HSE gives S_{Se}× in SnPtS₃Se [C2/m] (48-atom supercell, elemental reference states) a formation energy of 0.05 eV.

HSE gives Ge substituting for In (site 2 of 2) in In2GaAl3As6 [P3m1] (1 in 8) a calculated E_LUMO − E_HOMO of 0.000 eV.

optPBE-vdW gives the (010) facet of BaSr₂RhO₅ [Immm] (8.9 Å slab) a magnetic moment per atom of 0.11 μB per atom.

r²SCAN predicts that Ta₈CaPd₇ [Amm2] (well-separated dopants) has a closest separation of the Ca atom pair of 4.660 Å.

B3PW91 predicts that Al₂NP [Cm] has a calculated largest spacing between adjacent energy levels near the Fermi level of 1.372 eV and a calculated E_LUMO − E_HOMO of 1.372 eV.

optB88-vdW gives V_{Nb}× (site 1 of 2) in Nb₂WMoSe₈ [P1] (24-atom supercell, elemental reference states) (remark: doubtful: it includes the strain energy of another functional's geometry) a formation energy of 4.66 eV.

HSE predicts that a (001) thin film of CaMgS₂ (approximately 8 Å thick, indexed in the unit cell of the ordered structure) has a calculated energy gap of 4.12 eV.

GGA-PBEsol gives the (11-20) facet of Ru₂Ni₃Cu₂ [R3m] (6.4 Å slab) a DOS within ~0.2 eV of E_F of 1.263 states/eV per atom, a spin polarisation of the electronic states near the Fermi level of -32.99 % and a largest on-site spin moment of 0.597 μ_B.

r²SCAN predicts that Ni_{Ir} (8-fold site) in Hf₄Ir₃Cu [I4/mmm] (1 of 12 replaced) has an a of 4.614 Å, a cell length c of 12.99 Å, an average distance from the impurity site to the 8 nearest atoms of 2.781 Å and a ΔV/V (per-atom volumes) of -0.733 %.

GGA-PBEsol gives V_{La}× in SrLaAg₂Ge₂ [P-3m1] (24 atoms per supercell) a DOS within ~0.4 eV of E_F of 0.548 states/eV per atom.

r²SCAN+SOC predicts that TiTaMo2 [Cmcm] (remark: doubtful: it includes the strain energy of another functional's geometry) has a heat of formation of -0.10 eV atom⁻¹.

HSE gives the (010) surface of alpha-RuP4 [P21/c] (7.0 Å film) a calculated energy gap of 0.74 eV. Experiment gives bulk RuP4 (r, CdP4 type, P21/c) a band gap of 0.38 eV (powder, 300 to 500 K, thermal gap, twice the resistivity activation energy, resistivity vs temperature).